First-principles data

crystal, space group, case, theory, result
Al2 C3 Hf5, #166, -3.6% [112̄0] uniaxial strain, GGA-PBE, lattice parameter c 51.49 Å; mass per unit volume 10.49 g/cc; mean NN distance 2.387 Å; shortest Hf–neighbor distance in the first coordination shell 2.205 Å; maximum first-shell bond length around hafnium 2.361 Å; average strain perpendicular to the loading direction 0.706 %
ordered W₀.₅Mo₀.₅S₁.₇₅Se₀.₂₅, #156, -, GGA-PBE, calculated minimum vertical band gap 1.562 eV